Computed values

TASK run on near-interface H_i at the GaN(1-100)/SiO2 interface, 5.7 Å into the GaN from interface 1, bonded to 1 Ga + 1 N at charge +1, bonded to 3 Ga at charge -1 (remark: one site in one model; a metastable level in HSE06; the H stays a proton, with its electrons on the stack's own atoms; the same calculation in HSE06 missed its lab check) finished: transition level above valence band of GaN (+1/0) = 3.04 eV, transition level above valence band of GaN (0/-1) = 1.65 eV